Calculated properties

rhombohedral LaAlB$_2$O$_6$ (R$\bar{3}$) | DFT-r2SCAN | highest lattice vibrational frequency 1401 cm⁻¹ | maximum ω$_{LO}$(Γ) 1401 cm⁻¹ | phonon band centre 543 cm⁻¹ | first-moment Debye temperature 1041 K | largest gap in the vibrational density of states (VDOS) 267 cm⁻¹ | zero-point vibrational energy (ZPVE) 100.9 meV per atom
marcasite-type NiSe2 (Pnnm) | DFT-r2SCAN | highest lattice vibrational frequency 264 cm⁻¹ | phonon band centre 160 cm⁻¹ | first-moment Debye temperature 308 K | largest gap in the vibrational density of states (VDOS) 20 cm⁻¹ | zero-point vibrational energy (ZPVE) 29.8 meV per atom | isochoric specific heat capacity (298 K) 0.327 J g⁻¹ K⁻¹ [lab value: NiSe2 (Pa-3): Debye temperature 297 K (calorimetric, near 0 K, from T^3 law)]
orthorhombic AlLaBa$_2$S$_5$ (Cmc2$_1$) | r2SCAN+rVV10 | highest lattice vibrational frequency 504 cm⁻¹ | maximum ω$_{LO}$(Γ) 504 cm⁻¹ | phonon band centre 185 cm⁻¹ | first-moment Debye temperature 355 K | largest gap in the vibrational density of states (VDOS) 54 cm⁻¹ | zero-point vibrational energy (ZPVE) 34.4 meV per atom
cubic Ti$_7$SiN$_8$ (Fm$\bar{3}$m) | DFT-r2SCAN | highest lattice vibrational frequency 656 cm⁻¹ | phonon band centre 399 cm⁻¹ | first-moment Debye temperature 765 K | largest gap in the vibrational density of states (VDOS) 62 cm⁻¹ | zero-point vibrational energy (ZPVE) 74.2 meV per atom | isochoric specific heat capacity (298 K) 0.612 J g⁻¹ K⁻¹
triclinic O$_2$PdF$_5$ (P1) | r2SCAN+rVV10 (remark: has imaginary modes; may be too low, without LO-TO splitting) | highest lattice vibrational frequency 1748 cm⁻¹
Zn(O2)F2 (P2/c) | r2SCAN+rVV10 | highest lattice vibrational frequency 1615 cm⁻¹ | phonon band centre 294 cm⁻¹ | first-moment Debye temperature 564 K | largest gap in the vibrational density of states (VDOS) 1131 cm⁻¹ | zero-point vibrational energy (ZPVE) 54.7 meV per atom | isochoric specific heat capacity (298 K) 0.778 J g⁻¹ K⁻¹
orthorhombic Cu$_2$C$_2$N$_3$H$_2$Cl$_2$ (Imma) | DFT-r2SCAN (remark: has imaginary modes; may be too low, without LO-TO splitting) | highest lattice vibrational frequency 3286 cm⁻¹
matlockite-type BaBrF (P4/nmm) | r2SCAN+rVV10 | highest lattice vibrational frequency 328 cm⁻¹ | maximum ω$_{LO}$(Γ) 328 cm⁻¹ | phonon band centre 140 cm⁻¹ | first-moment Debye temperature 269 K | largest gap in the vibrational density of states (VDOS) 46 cm⁻¹ | zero-point vibrational energy (ZPVE) 26.1 meV per atom
rhombohedral In$_4$CdAs$_4$S (R3m) | r2SCAN+rVV10 (remark: may be too low, without LO-TO splitting) | highest lattice vibrational frequency 320 cm⁻¹
monoclinic C$_2$H$_5$N$_3$OS (P2$_1$/c) | r2SCAN+rVV10 | highest lattice vibrational frequency 3541 cm⁻¹ | maximum ω$_{LO}$(Γ) 3541 cm⁻¹ | phonon band centre 1092 cm⁻¹ | first-moment Debye temperature 2094 K | largest gap in the vibrational density of states (VDOS) 1324 cm⁻¹ | zero-point vibrational energy (ZPVE) 203.0 meV per atom
orthorhombic MoCoTeO$_6$ (P2$_1$2$_1$2) | r2SCAN+U+rVV10 | highest lattice vibrational frequency 980 cm⁻¹ | maximum ω$_{LO}$(Γ) 978 cm⁻¹ | phonon band centre 362 cm⁻¹ | first-moment Debye temperature 694 K | largest gap in the vibrational density of states (VDOS) 103 cm⁻¹ | zero-point vibrational energy (ZPVE) 67.3 meV per atom
hexagonal Gd$_2$OSeF$_2$ (P6$_3$/m) | DFT-r2SCAN | highest lattice vibrational frequency 529 cm⁻¹ | phonon band centre 230 cm⁻¹ | first-moment Debye temperature 441 K | largest gap in the vibrational density of states (VDOS) 0 cm⁻¹ | zero-point vibrational energy (ZPVE) 42.7 meV per atom | isochoric specific heat capacity (298 K) 0.296 J g⁻¹ K⁻¹
tetragonal BeCd$_4$Te$_5$ (I$\bar{4}$) | r2SCAN+rVV10 | highest lattice vibrational frequency 424 cm⁻¹ | maximum ω$_{LO}$(Γ) 423 cm⁻¹ | phonon band centre 134 cm⁻¹ | first-moment Debye temperature 257 K | largest gap in the vibrational density of states (VDOS) 242 cm⁻¹ | zero-point vibrational energy (ZPVE) 24.9 meV per atom
Cu3VSe2S2 (Cmm2) | DFT-r2SCAN | highest lattice vibrational frequency 451 cm⁻¹ | maximum ω$_{LO}$(Γ) 448 cm⁻¹ | phonon band centre 205 cm⁻¹ | first-moment Debye temperature 394 K | largest gap in the vibrational density of states (VDOS) 70 cm⁻¹ | zero-point vibrational energy (ZPVE) 38.2 meV per atom
triclinic IrRhSr$_2$O$_8$ (P$\bar{1}$) | DFT-r2SCAN (remark: may be too low, without LO-TO splitting) | highest lattice vibrational frequency 802 cm⁻¹
rhombohedral ScGd$_3$O$_6$ (R$\bar{3}$) | DFT-r2SCAN | highest lattice vibrational frequency 636 cm⁻¹ | phonon band centre 308 cm⁻¹ | first-moment Debye temperature 591 K | largest gap in the vibrational density of states (VDOS) 19 cm⁻¹ | zero-point vibrational energy (ZPVE) 57.3 meV per atom | isochoric specific heat capacity (298 K) 0.332 J g⁻¹ K⁻¹
Rb2Pt3S4 (Fmmm) | r2SCAN+rVV10 | highest lattice vibrational frequency 393 cm⁻¹ | phonon band centre 175 cm⁻¹ | first-moment Debye temperature 335 K | largest gap in the vibrational density of states (VDOS) 66 cm⁻¹ | zero-point vibrational energy (ZPVE) 32.5 meV per atom | isochoric specific heat capacity (298 K) 0.234 J g⁻¹ K⁻¹
Ti3V2O9 (C2/c) | r2SCAN+U | highest lattice vibrational frequency 806 cm⁻¹ | phonon band centre 387 cm⁻¹ | first-moment Debye temperature 743 K | largest gap in the vibrational density of states (VDOS) 0 cm⁻¹ | zero-point vibrational energy (ZPVE) 72.0 meV per atom | isochoric specific heat capacity (298 K) 0.665 J g⁻¹ K⁻¹
monoclinic AgO | DFT-r2SCAN (remark: may be too low, without LO-TO splitting) | highest lattice vibrational frequency 553 cm⁻¹
monoclinic MnPSe$_4$ (C2/m) | r2SCAN+rVV10 | highest lattice vibrational frequency 378 cm⁻¹ | phonon band centre 179 cm⁻¹ | first-moment Debye temperature 343 K | largest gap in the vibrational density of states (VDOS) 0 cm⁻¹ | zero-point vibrational energy (ZPVE) 33.3 meV per atom | isochoric specific heat capacity (298 K) 0.347 J g⁻¹ K⁻¹
CaCu3Fe2Sb2O12 (Pn-3) | r2SCAN+U | highest lattice vibrational frequency 706 cm⁻¹ | phonon band centre 358 cm⁻¹ | first-moment Debye temperature 687 K | largest gap in the vibrational density of states (VDOS) 40 cm⁻¹ | zero-point vibrational energy (ZPVE) 66.6 meV per atom | isochoric specific heat capacity (298 K) 0.491 J g⁻¹ K⁻¹
trigonal Ru$_2$PtO$_6$ (P$\bar{3}$m1) | DFT-r2SCAN (remark: may be too low, without LO-TO splitting) | highest lattice vibrational frequency 746 cm⁻¹
1T-ZrSe$_2$ (P$\bar{3}$m1) | r2SCAN+rVV10 | highest lattice vibrational frequency 265 cm⁻¹ | maximum ω$_{LO}$(Γ) 264 cm⁻¹ | phonon band centre 149 cm⁻¹ | first-moment Debye temperature 285 K | largest gap in the vibrational density of states (VDOS) 0 cm⁻¹ | zero-point vibrational energy (ZPVE) 27.7 meV per atom
orthorhombic CoNiF$_4$ (Cmmm) | r2SCAN+U | highest lattice vibrational frequency 541 cm⁻¹ | maximum ω$_{LO}$(Γ) 540 cm⁻¹ | phonon band centre 281 cm⁻¹ | first-moment Debye temperature 538 K | largest gap in the vibrational density of states (VDOS) 0 cm⁻¹ | zero-point vibrational energy (ZPVE) 52.2 meV per atom